| formula | space group | case | method | remark | top zone-centre optical mode [cm⁻¹] |
|---|---|---|---|---|---|
| triclinic C<sub>10</sub>H<sub>2</sub>CuF<sub>12</sub>O<sub>4</sub> | P-1 | at a pressure of 2 GPa | r2SCAN+D3(BJ) | without LO-TO splitting | 3306 |